Simulation summary

As measured, CuGaSe2 (chalcopyrite, I-42d) at ambient pressure has a highest zone-centre phonon of 273 cm⁻¹ (single crystal, E mode, Raman). SevenNet-0 (machine-learned potential) predicts that chalcopyrite CGSe (6 GPa) (remark: without LO-TO splitting) has a maximum zone-center phonon frequency (no LO-TO splitting) of 250 cm^-1.